r2SCAN+U+rVV10 gives alpha-Cu3V2O8 (P-1) a density of 4.61 g/cm3 and an energy relative to the most stable decomposition products of 11 meV per atom. As measured, it has a density of 4.5 g/cm³ (mcbirneyite, calculated from X-ray cell).

r²SCAN predicts that Cr6Ni16Si7 G phase has a density of 7.16 g/cm3, an energy relative to the most stable decomposition products of -31 meV per atom, an E_coh per atom of 4.84 eV/atom and a density of states at the Fermi level of 0.57 per eV per atom.

r2SCAN+rVV10 gives Sr4PI5 (C2/m, No. 12) a density of 4.19 g/cm3, an energy relative to the most stable decomposition products of 13 meV per atom and an E_coh per atom of 3.70 eV/atom.

r2SCAN+rVV10 gives Bi7CuSb24Se48 (Cm, No. 8) a density of 6.05 g/cm3, an energy relative to the most stable decomposition products of 34 meV per atom, an E_coh per atom of 3.02 eV/atom and a density of states at the Fermi level of 0.17 per eV per atom.

r²SCAN gives Ca7Pd8GaTe8O48 (P1, No. 1) a density of 5.46 g/cm3, an energy relative to the most stable decomposition products of 35 meV per atom and an E_coh per atom of 4.29 eV/atom.

GGA-PBEsol predicts that BiAlTeO6 (P312, No. 149) has a density of 6.80 g/cm3 and an energy relative to the most stable decomposition products of -19 meV per atom.

r²SCAN gives Ti3VGa2N2 (P3m1, No. 156) a density of 5.97 g/cm3, an energy relative to the most stable decomposition products of 24 meV per atom, an E_coh per atom of 5.46 eV/atom and a density of states at the Fermi level of 0.38 per eV per atom.

r2SCAN+U predicts that CaThV2O8 (I-4m2, No. 119) has a density of 4.89 g/cm3 and an energy relative to the most stable decomposition products of -63 meV per atom.

r²SCAN gives Sc16CrAl47 (I4/mmm) a density of 3.10 g/cm3, an energy relative to the most stable decomposition products of 7 meV per atom, an E_coh per atom of 4.17 eV/atom and a density of states at the Fermi level of 0.29 per eV per atom.

r2SCAN+rVV10 gives FeGe8As7Te20 (Cm, No. 8) a density of 6.34 g/cm3 and an E_coh per atom of 3.02 eV/atom.

r2SCAN+rVV10 gives TlNdTe2 (R-3m, No. 166) a density of 6.99 g/cm3 and an energy relative to the most stable decomposition products of -29 meV per atom. In experiments on it, the density is 6.9 g/cm³ (α-NaFeO2 type, X-ray density).

SCAN gives GaPO4 (C2221) a density of 3.32 g/cm3. In experiments on GaPO4 (C2221), the density is 3.26 g/cm³ (orthorhombic (pseudotetragonal), metastable modification, X-ray density).

r²SCAN predicts that Ti2NbSn (Cmcm, No. 63) has a density of 7.09 g/cm3, an energy relative to the most stable decomposition products of -52 meV per atom, an E_coh per atom of 5.10 eV/atom and a density of states at the Fermi level of 0.88 per eV per atom.

r²SCAN predicts that Bi8CoSi7O28 (P1, No. 1) has a density of 6.40 g/cm3, an energy relative to the most stable decomposition products of 64 meV per atom and an E_coh per atom of 5.17 eV/atom.

r²SCAN gives TlNi2S2 (I4/mmm) a density of 6.97 g/cm3, an energy relative to the most stable decomposition products of 55 meV per atom, an E_coh per atom of 3.85 eV/atom and a density of states at the Fermi level of 0.66 per eV per atom.

r²SCAN predicts that Ba6Au3Sb (Amm2, No. 38) has a density of 6.60 g/cm3, an energy relative to the most stable decomposition products of 63 meV per atom, an E_coh per atom of 3.27 eV/atom and a density of states at the Fermi level of 0.82 per eV per atom.

r2SCAN+rVV10 gives Mg5CdS6 (C2/m, No. 12) a density of 3.28 g/cm3, an energy relative to the most stable decomposition products of 19 meV per atom and an E_coh per atom of 3.93 eV/atom.

r²SCAN gives Cs2CaH4 (I4/mmm, No. 139) a density of 3.15 g/cm3, an energy relative to the most stable decomposition products of -5 meV per atom and an E_coh per atom of 2.28 eV/atom.

r²SCAN predicts that La6FeSn2 (P-62m, No. 189) has a density of 6.54 g/cm3, an energy relative to the most stable decomposition products of 27 meV per atom, an E_coh per atom of 4.33 eV/atom and a density of states at the Fermi level of 0.63 per eV per atom.

r²SCAN predicts that KNaGeO3 (Pna2_1, No. 33) has a density of 3.47 g/cm3, an energy relative to the most stable decomposition products of 0 meV per atom and an E_coh per atom of 4.33 eV/atom.

r²SCAN gives CaNi2Sn (P63/mmc) a density of 5.82 g/cm3, an energy relative to the most stable decomposition products of 49 meV per atom, an E_coh per atom of 3.97 eV/atom and a density of states at the Fermi level of 0.53 per eV per atom.

r²SCAN predicts that K2Cu2ZrS4 (C2/m, No. 12) has a density of 3.79 g/cm3, an energy relative to the most stable decomposition products of -10 meV per atom and an E_coh per atom of 4.29 eV/atom.

r²SCAN gives Hf4PdCu (Cmmm, No. 65) a density of 12.90 g/cm3, an energy relative to the most stable decomposition products of 6 meV per atom, an E_coh per atom of 5.90 eV/atom and a density of states at the Fermi level of 0.61 per eV per atom.

r²SCAN gives HoFeSi3 (Cmmm, No. 65) a density of 6.13 g/cm3, an energy relative to the most stable decomposition products of 75 meV per atom and a density of states at the Fermi level of 0.41 per eV per atom.